{"formula": "Al2CuAg", "sg": "P-6m2", "case": "under biaxial strain of -1.5% in the (0001) plane", "xc": "PET-MAD-S 1.6 (machine-learned potential)", "energy relative to the unstrained cell [meV/atom]": 3.779, "mean in-plane stress, positive in tension [GPa]": -2.790}
{"formula": "In2CuAg", "sg": "Pmm2", "case": "external pressure of 8 GPa", "xc": "LDA", "volume [Å³/atom]": 16.8}